Calculated properties

[DFT (r2SCAN)] monoclinic hafnium oxide (P21/c, monoclinic), C_O–V_O complex, lowest formation energy configuration for each q (remark: not checked against measurements): lowest principal value of the elastic dipole tensor for q = -2, E_F = E_VBM (positive = expansive) = 1.8 eV, intermediate principal component of the defect elastic dipole in charge state -2, Fermi energy at the valence-band maximum, positive for a defect that expands the host = 6.0 eV, highest principal component of the elastic dipole tensor, P_max (charge state -2, Fermi level at the valence band maximum, positive for expansion of the host) = 14.7 eV
[hybrid DFT (HSE06)] 4H-silicon carbide, Be_C center, lowest formation energy configuration for each q (remark: the same atoms are lower as another defect; not checked against measurements): lowest principal value of the elastic dipole tensor for q = -2, E_F = E_VBM (positive = expansive) = 13.1 eV, intermediate principal component of the defect elastic dipole in charge state -2, Fermi energy at the valence-band maximum, positive for a defect that expands the host = 13.1 eV, highest principal component of the elastic dipole tensor, P_max (charge state -2, Fermi level at the valence band maximum, positive for expansion of the host) = 20.8 eV
[DFT (r2SCAN)] wurtzite AlN (P63mc), C on N's site, in its lowest form at each charge (remark: not checked against measurements): lowest principal value of the elastic dipole tensor for q = +1, E_F = E_VBM (positive = expansive) = 0.8 eV, intermediate principal component of the defect elastic dipole in charge state +1, Fermi energy at the valence-band maximum, positive for a defect that expands the host = 7.2 eV, highest principal component of the elastic dipole tensor, P_max (charge state +1, Fermi level at the valence band maximum, positive for expansion of the host) = 9.4 eV
[DFT (r2SCAN)] diamond cubic Si (Fd-3m), Pd on Si's site, in its lowest form at each charge (remark: the spin is unsure): lowest principal value of the elastic dipole tensor for q = -1, E_F = E_VBM (positive = expansive) = -8.0 eV, intermediate principal component of the defect elastic dipole in charge state -1, Fermi energy at the valence-band maximum, positive for a defect that expands the host = -2.3 eV, highest principal component of the elastic dipole tensor, P_max (charge state -1, Fermi level at the valence band maximum, positive for expansion of the host) = 6.9 eV